DFT results

Formula & Space group & Theory & Result & experiment \\
\hline
Ga$_8$Ba$_4$Ge$_{15}$ & I-42m, no. 121 & DFT (r2SCAN) & density 5.90 g/cm³; energy above competing phases -40 meV/atom; cohesive energy 3.70 eV/atom & Ga8Ba4Ge15 (Pm-3n): density = 5.8 g/cm³ (X-ray density from lattice parameters) \\
Mo$_2$TaCrO$_{10}$ & P4/n, no. 85 & r2SCAN+U & density 5.28 g/cm³; energy above competing phases 82 meV/atom & - \\